Computed values

Q: What does r2SCAN meta-GGA give for AlPt3Ti2Ge3 (P3m1, no. 156)?
A: The bulk modulus is 159 GPa.